Nb4Mo3Cr (110) surface (No. 123), slab thickness = 4.5 Å | HSE06 hybrid DFT | DOS within ~0.2 eV of E_F: 0.648 states/eV per atom | spin polarization near the Fermi level: 3.73 % | maximum local spin moment: 2.995 μ_B
LaCr6S8 (No. 148), B_i^0, calculated in a cell of 30 atoms | EV93 | DOS within ~0.4 eV of E_F: 0.480 states/eV per atom